Q: What does optB88-vdW give for hexagonal molybdenum disulfide [P6_3/mmc, #194] (2H polytype, pure shear stress on the (0001) plane in the [2-1-10] direction) (remark: the same calculation in r2SCAN+rVV10 missed its lab check)?
A: The ideal shear strength (first maximum of the true stress) is 0.55 GPa.

Task: estimate the DFT (r2SCAN) result for cubic cobalt aluminide [Pm-3m, #221] (under (123)[11-1] shear, all other stress components relaxed) (remark: this method missed its lab check; run without spin, though a magnetic state lies lower at the highest stress).
Answer: ideal shear strength (first maximum of the true stress) 20.5 GPa and τ_ideal/G 0.165

Task: estimate the DFT (r2SCAN) result for cubic boron arsenide [F-43m, #216] (under (111)[1-10] shear, all other stress components relaxed) (remark: this method missed its lab check).
Answer: ideal shear strength (first maximum of the true stress) 22.7 GPa and τ_ideal/G 0.185